compound	space group	system	functional	remark	result
BAs	P3m1	two-dimensional crystal, 1 layer	DFT-LDA	doubtful	directional harmonic mean hole mass ⟨1/m_h*⟩⁻¹ 0.157 m0
Cd3Br4Cl2	P-1	sheet, 2 layers	r²SCAN+D3(BJ)	doubtful	directional harmonic mean hole mass ⟨1/m_h*⟩⁻¹ 1.633 m0
In2GaAlO6	R3	-	DFT (PBEsol)	-	directional harmonic mean hole mass ⟨1/m_h*⟩⁻¹ 1.886 m0; energy of mixing ΔE_mix (reference states: In₃AlO₆ and Ga₃AlO₆, both in space group R3) 4.837 meV/atom
Ge₂SSe	P2₁/m	two-dimensional crystal, 1 layer	DFT-LDA	doubtful	directional harmonic mean hole mass ⟨1/m_h*⟩⁻¹ 0.300 m0
Sc₂InGa₂N₅ (scandium indium gallium nitride)	Cm	-	DFT (PBE)	-	directional harmonic mean hole mass ⟨1/m_h*⟩⁻¹ 0.501 m0
WMoTe₄ (tungsten molybdenum telluride)	Cm	-	rVV10	-	directional harmonic mean hole mass ⟨1/m_h*⟩⁻¹ 1.458 m0; VRH shear modulus G 25.10 GPa; Hill Young's modulus E_H 62.29 GPa; isotropic Poisson ratio (VRH) 0.241
InGaSSe	R3m	-	rev-vdW-DF2	-	directional harmonic mean hole mass ⟨1/m_h*⟩⁻¹ 0.246 m0
In₂Ga₃AsN₄	P1	-	r2SCAN meta-GGA	-	directional harmonic mean hole mass ⟨1/m_h*⟩⁻¹ 0.170 m0; energy of mixing ΔE_mix (reference states: In₂Ga₃As₅ and In₂Ga₃N₅, both in space group C2) 126.5 meV/atom
HfGe₃Si₄O₁₆	P1	-	r2SCAN meta-GGA	doubtful	directional harmonic mean hole mass ⟨1/m_h*⟩⁻¹ 6.085 m0
CdMg₄O₅ (cadmium magnesium oxide)	Cm	-	DFT (PBE)	doubtful	directional harmonic mean hole mass ⟨1/m_h*⟩⁻¹ 2.320 m0
W₃S₄Se₂	Cm	-	LAK	-	directional harmonic mean hole mass ⟨1/m_h*⟩⁻¹ 0.708 m0
HfZrP₂Cl₂	Pm	two-dimensional crystal, 2 layers	DFT (PBE)	doubtful	directional harmonic mean hole mass ⟨1/m_h*⟩⁻¹ 2.431 m0
Al₂Ga₂PAs₂Sb	P2	-	r2SCAN meta-GGA	-	directional harmonic mean hole mass ⟨1/m_h*⟩⁻¹ 0.187 m0; VRH shear modulus G 43.70 GPa; Hill Young's modulus E_H 108.8 GPa; highest Γ-point phonon frequency of the simulation cell 391.6 1/cm; energy of mixing ΔE_mix (reference states: Ga₄PAs₂Sb and Al₄PAs₂Sb, both in space group P-42m) 3.627 meV/atom; isotropic Poisson ratio (VRH) 0.244
Cd₂BiSbGa₂S₈	C2	-	DFT (PBE)	-	directional harmonic mean hole mass ⟨1/m_h*⟩⁻¹ 0.969 m0
Be₂CdZnTe₄ (beryllium cadmium zinc telluride)	Cm	-	PBE+D3(BJ)	-	directional harmonic mean hole mass ⟨1/m_h*⟩⁻¹ 0.286 m0
SnSiO4	P21/c	-	DFT (PBEsol)	-	directional harmonic mean hole mass ⟨1/m_h*⟩⁻¹ 1.411 m0; highest Γ-point phonon frequency of the simulation cell 819.2 1/cm
InGa₅Al₂P₈ (indium gallium aluminum phosphide)	I-4	-	revPBE+D3(BJ)	-	directional harmonic mean hole mass ⟨1/m_h*⟩⁻¹ 0.259 m0
NbSeSBr2	C2/m	sheet, 2 layers	r²SCAN+D3(BJ)	doubtful	directional harmonic mean hole mass ⟨1/m_h*⟩⁻¹ 3.692 m0
Y2Sc2InGa2N7	Imm2	-	DFT (PBEsol)	-	directional harmonic mean hole mass ⟨1/m_h*⟩⁻¹ 0.450 m0; highest Γ-point phonon frequency of the simulation cell 642.8 1/cm
MgGeO₃	R32	-	DFT (PBE)	doubtful	directional harmonic mean hole mass ⟨1/m_h*⟩⁻¹ 2.510 m0
BTaO₄	I4₁/amd	-	DFT (PBEsol)	-	directional harmonic mean hole mass ⟨1/m_h*⟩⁻¹ 1.813 m0
GaBAl₂As₂Sb₂	Cm	-	DFT-LDA	doubtful: the gap is so narrow that the bands may be inverted	directional harmonic mean hole mass ⟨1/m_h*⟩⁻¹ 0.127 m0
3R-MoSe₂	-	two-dimensional crystal, 4 layers	DFT-LDA	-	directional harmonic mean hole mass ⟨1/m_h*⟩⁻¹ 0.994 m0
4H-SnS₂	-	two-dimensional crystal, 1 layer	PBE+D3(BJ)	-	directional harmonic mean hole mass ⟨1/m_h*⟩⁻¹ 0.459 m0